At the AM05 level, monoclinic GaIn2As3 [No. 8] (ordered Cm structure) (remark: doubtful: it includes the strain energy of another functional's geometry) shows a heat of formation of -0.23 eV atom⁻¹.